First-principles data

## orthorhombic Ti4Zr3HfGe4 (space group Amm2), -3.6% (010) biaxial strain
r²SCAN results
calculated energy gap: 0.00 eV

## BaCaSn2O6 (space group P4/mmm)
LDA results
calculated direct gap Eg,dir: 1.943 eV